Within WC, the (100) facet of ZrPd2Cu in I4/mmm, tetragonal (film 7.9 angstroms in thickness) (remark: doubtful: it includes the strain energy of another functional's geometry) is found to have a specific surface energy of 2.15 J/m^2. Within r²SCAN, the (001) facet of roterbärite (CuPdBiSe3) (film 6.7 angstroms in thickness) is found to have a specific surface energy of 0.26 J/m^2. The (010) facet of Pt3Cu2In in Cmmm, orthorhombic (film 6.0 angstroms in thickness) was studied in BEEF-vdW (remark: doubtful: it includes the strain energy of another functional's geometry), where its specific surface energy equals 1.24 J/m^2. The (10-10) surface of CoAg in P-3m1 (9.3 Å film) was studied in HSE06 (remark: doubtful: it includes the strain energy of another functional's geometry), where its specific surface energy equals 1.00 J/m^2. Within r²SCAN, the (001) facet of Cr2Al3 in P4132, cubic (film 6.5 angstroms in thickness) (remark: doubtful: it includes the strain energy of another functional's geometry) is found to have a specific surface energy of 1.41 J/m^2. The (100) facet of VCo3Ni4 in I4/mmm, tetragonal (film 3.4 angstroms in thickness) was studied in r²SCAN (remark: doubtful), where its specific surface energy equals 2.52 J/m^2. The (001) surface of FeSbTe in P21/c (11.7 Å film) was studied in PET-OMat-S (machine-learned potential), where its specific surface energy equals 0.68 J/m^2. The (101) facet of Cs2Ga3 in I4/mmm, tetragonal (film 11.6 angstroms in thickness) was studied in BEEF-vdW (remark: doubtful: it includes the strain energy of another functional's geometry), where its specific surface energy equals 0.04 J/m^2. The (010) surface of Cd5SSe2Te2 in Cm (8.8 Å film) was studied in r²SCAN, where its specific surface energy equals 0.31 J/m^2. Within LDA, the (110) facet of Ta8Sn in I4/mmm, tetragonal (film 13.9 angstroms in thickness) (remark: doubtful: it includes the strain energy of another functional's geometry) is found to have a specific surface energy of 3.32 J/m^2. The (111) facet of Pd6Zn2B in Fm-3m, cubic (film 18.3 angstroms in thickness) was studied in r²SCAN, where its specific surface energy equals 1.37 J/m^2. The (110) facet of CaV3O8 in C2/m, monoclinic (film 14.0 angstroms in thickness) was studied in r2SCAN+rVV10, where its specific surface energy equals 1.18 J/m^2. The (010) surface of CuCdAlTe3 in Cm (4.3 Å film) was studied in SOGGA (remark: doubtful: it includes the strain energy of another functional's geometry), where its specific surface energy equals 0.32 J/m^2. Within GGA-PBEsol, the (11-20) facet of KPtF6 in R-3m, rhombohedral (film 11.4 angstroms in thickness) is found to have a specific surface energy of 0.08 J/m^2. Within vdW-DF-cx, the (010) facet of Sr2Ir2Si in C2/c, monoclinic (film 9.2 angstroms in thickness) (remark: doubtful: it includes the strain energy of another functional's geometry) is found to have a specific surface energy of 1.58 J/m^2. Within MACE-MPA-0 (machine-learned potential), the (11-20) facet of Co4PtNi3 in R3m, rhombohedral (film 6.3 angstroms in thickness) is found to have a specific surface energy of 2.28 J/m^2.